- clean Si(001)-2×1, band of the Ge-H stretch of GeH bonded to three Si (one mode per cell) at the reacting site after the step SiH4(g) → SiH3* + H* (at neighbouring atoms of two dimers in one row (bare Ge and bare Ge)), 2.4 nm² cell: rev-vdW-DF2 (remark: not checked against measurements; the product may have lower forms) I_IR per cell (E ⊥ surface) 18 km/mol
- initially bare InP(110), after adsorbing 1.4 Cl per nm², reaction Cl(g) → Cl(surface), 1.47 nm² cell: RPBE//r2SCAN+rVV10 (remark: r2SCAN+rVV10 missed its lab check on metals) mean ΔE_rxn from zero up to this coverage -2.60 eV
- pristine Mo(110), reaction Mo(PhEt)2 → Mo(PhEt)* + PhEt* (Mo(PhEt)2 = bis(ethylbenzene)molybdenum), 1.12 nm² slab cell, gas phase at 10 Pa: transition-state theory on r2SCAN+rVV10 (remark: this method missed its lab check on sticking probabilities; a higher saddle may lie on the way; a structure isn't fully relaxed; crowded by its periodic images; the adsorbed molecule has a nearly broken bond; the saddle may be that of another motion; with estimated vibrations) log10(r_net / s⁻¹) per site at 150 °C, competing reactions neglected 4.0, log10(r_net / s⁻¹) per site at 250 °C, competing reactions neglected 4.1, log10(r_net / s⁻¹) per site at 350 °C, competing reactions neglected 4.1, log10(r_net / s⁻¹) per site at 450 °C, competing reactions neglected 4.0
- MoSi2(10-11) surface reaction SiClOH* → SiOH* + Cl* (hexagonal crystal structure, Si-terminated slab): optB88-vdW//rev-vdW-DF2 (remark: not checked against measurements) surface reaction energy ΔE, each adsorbate in its own cell -0.28 eV
- the reaction TiBr4* → TiBr3* + Br* on Al-terminated Al3Ti(110): harmonic transition-state theory on RPBE//rev-vdW-DF2 (remark: no saddle was found on the path) log10 of the reaction probability per incident gas molecule at 300 °C 0.0
- C54 TiGe2 (Fddd), with a the shortest axis and c the longest: RPBE + Boltzmann transport (remark: the same calculation in r2SCAN missed its lab check) phonon-limited electrical resistivity along a at 295 K 14.9 micro-ohm cm, phonon-limited electrical resistivity along b at 295 K 17.7 micro-ohm cm, phonon-limited electrical resistivity along c at 295 K 15.5 micro-ohm cm, directionally averaged electron-phonon resistivity at 295 K 15.9 micro-ohm cm
- ZnO(0001) (wurtzite, hydroxylated, 5.6 bridging OH/nm²), surface Zn atom (bonded to 3 O, and to C of the adsorbate; 1.1 Å below the adsorbate-free surface's top heavy atom) beside reacted GaMe3 (split into C2H6Ga (on O) and CH3 (on Zn)), surface concentration Γ = 0.92 nm⁻²: PBEsol ΔSCF on r2SCAN+rVV10 geometries (remark: its lab check passed, but had no case like this; the slab has an unscreened polarization field; the slab's own field lowers the top's lines by roughly 0.2 eV against the substrate's; its calibration, in a metal, may not carry over; other products may be lower) BE(Zn 2p3/2) relative to E_vac of the surface prior to adsorption (single-line experimental calibration) 1023.81 eV
- the gas-phase reaction GaHCl2 → GaHCl + Cl: PBE0-D3(BJ) reactant Ga-Cl distance to the leaving group 2.119 Å, Σ(Wiberg-Mayer bond orders) to the leaving ligand 1.00, relaxed stretching force constant of the bond being broken 253 N/m, q_Bader(LG), reactant (LG = leaving group) -0.58 e, electronic bond dissociation energy without fragment relaxation 430 kJ mol⁻¹
- fluorite-type CoSi2 (Fm-3m), Zn on Co's site next to a vacancy of Co, in the lowest form on its migration path: DFT (PBEsol) (remark: not checked against measurements) lowest eigenvalue of the elastic dipole tensor (positive for lattice expansion) 1.2 eV, P_2, elastic dipole tensor eigenvalue with P_1 ≤ P_2 ≤ P_3 (positive for expansion) 3.2 eV, P_1 (elastic dipole principal values ordered P_1 ≥ P_2 ≥ P_3, positive for dilatation of the crystal) 3.6 eV
- gas-phase reaction Sr(dmap)2 + H2O → Sr(OH)(dmap) + Hdmap, dmap: 1-dimethylamino-2-propoxo: PBE0-D3(BJ) (remark: not checked against measurements; the saddle lies below the separated products; the reactants first form a complex; the barrier from the reactants' complex may be much higher) ΔH^‡ at 298 K for one step, referenced to isolated reactants -95.2 kJ mol⁻¹, entropy of the transition state relative to the separated reactants at 298 K and 1 bar, single step -138 J/(mol K)
- w-Ga0.75Sc0.25N:Y with Y at 12.5% of cation sites, zero stress, single Ga30Sc12Y6N48 SQS, homogeneous polarization switching via the nonpolar h-BN-like phase: r2SCAN meta-GGA (remark: not checked against measurements) ferroelectric switching barrier 198.1 meV per formula unit, reaction energy of polarization switching, E_final − E_initial, without dopant rearrangement 3.8 meV per formula unit
- Ni3Al (Pm-3m), diffusion of interstitial H, tunneling neglected: r2SCAN+rVV10 + harmonic transition-state theory on rescaled r2SCAN geometries and vibrations (remark: not checked against measurements; run without spin, though r2SCAN would give the crystal moments) log10 diffusivity (m²/s, T = 100 °C) -21.8, log10 diffusivity (m²/s, T = 400 °C) -14.4, log10 diffusivity (m²/s, T = 800 °C) -11.0, activation energy for diffusion from the Arrhenius slope at 400 °C 1.22 eV, base-10 logarithm of the Arrhenius prefactor for diffusion in m²/s at 400 °C -5.2
- Hf2Si2O5N2 with an amorphous structure, reaction Si-N + NH3 → Si-NH2 + H-N of one molecule with one Si-N bond, single site selected for low E_TS, d(Si–N) = 1.78 Å, attacked Si bonded to 2 O + 2 N, leaving N to 1 Si + 3 Hf at θ = 98°, 112°, 136° from this bond: PBE0-D3(BJ) on r2SCAN+rVV10 geometries (remark: the same calculation in r2SCAN+rVV10 missed its lab check on reaction energies; a learned potential made the glass; other bonds change too; the search is unsure in glasses with a metal) reaction energy relative to the gas-phase molecule and the pristine glass (negative = exothermic) -0.57 eV
- amorphous InGaO_x (In/Ga = 1/1), In atom (with a share of the trapped electrons; neighbours O at 2.15, 2.23, 2.31, 2.48, 2.56 and 2.58 Å; nearest metal In at 2.87 Å; 3.04 Å from the defect) at interstitial H (charge -1; as a hydroxyl; nearest metals In at 2.7 Å, In at 2.7 Å, Ga at 2.9 Å, In at 3.0 Å and In at 3.0 Å): r2SCAN meta-GGA (remark: such values missed their lab check, which had only other elements; a learned potential made the glass; metals trap two of the electrons, and in HSE06 such forms are almost never as stable as charge +1) C_Q (e²qQ/h) of ¹¹⁵In -319 MHz, quadrupolar asymmetry 0.33
- CH3CHC(O)CHCHCHC adsorbed on the Rh(111) surface: rev-vdW-DF2 net charge of the adsorbed species by Bader analysis -0.71 e, adsorbate-induced work function change, one adsorbate per 1.01 nm² -0.79 eV, top harmonic vibrational frequency of the adsorbed species 3037 1/cm
- CH3C(CH3)NC(CH3)(O)O adsorbed on the Cu(111) surface: rev-vdW-DF2 minimum bond length from adsorbed-species oxygen to surface copper 1.96 Å, longest carbon-carbon bond length in the adsorbate 1.53 Å, maximum C-N bond length within the adsorbate 1.48 Å, C–O bond distance in the adsorbate 1.42 Å